crystal	symmetry	theory	remark	formation energy [eV/atom]
GaZn₂Hf₃	P4/mmm, No. 123	PBEsol	-	-0.3
In₆Ni₂CuPd₃	R3̄, No. 148	r²SCAN	-	-0.3
Rh₃YB₂	P6/mmm, No. 191	r²SCAN	-	-0.8
SnGa₃	Pm3̄m, No. 221	r²SCAN	-	0.2
ordered In₀.₇₅Al₀.₂₅P₀.₂₅Sb₀.₇₅	P3m1, No. 156	PBEsol	-	-0.1
Bi₆Y₃LuLa₂	C2/m, No. 12	MACE-MPA-0 (machine-learned potential)	-	-0.9
Ti₂Pt₂GePb	R3m, No. 160	rev-vdW-DF2	-	-0.6
V₂HgO₆	Amm2, No. 38	r²SCAN	-	-1.9
Zr4RhIn	P4/mmm	vdW-DF3-opt2	-	-0.4
ordered InTeBr₀.₅I₀.₅	Cm, No. 8	rVV10	-	-0.6
L12 Mn₃Ge	Pm3̄m, No. 221	PBEsol	-	-0.1
Hf₅Te	C2/m, No. 12	GAM	-	0.0
TlY₂RbTe₄	P6̄m2, No. 187	PBEsol	-	-1.2
MoNb₃CN₂	Imm2, No. 44	HSE06	-	-0.8
ordered Hf₀.₅Ti₀.₅Au	P4mm, No. 99	PBEsol	-	-0.5
Li2CdSnS3Se	Cm	rSCAN	doubtful: it includes the strain energy of another functional's geometry	-1.0
Sr2BiF2	I4/mmm	GAM	-	-2.6
Hg₂CdS₃	P3m1, No. 156	PET-OMAD-S (machine-learned potential)	-	-0.3
In₄Co	Pm3̄m, No. 221	PBEsol	-	0.1
W₂TiSb	P4₂/mmc, No. 131	optB88-vdW	doubtful: it includes the strain energy of another functional's geometry	0.1
Ta5NbC3	Cm	AM05	doubtful: it includes the strain energy of another functional's geometry	-0.6
SnNiNb	F4̄3m, No. 216	LDA	-	-0.2
Al₃AsSb₂	P3m1, No. 156	MS0	-	-0.3
RhTa₃	Fm3̄m, No. 225	PBEsol	-	-0.2